When GeSiO4 (C2) (C2 order with 38% unlike pairs) is calculated with DFT-LDA (remark: doubtful: it includes the strain energy of another functional's geometry), the relative energy vs. the C2 ordering with 75% heteroatomic pairs is -7.358 meV/atom.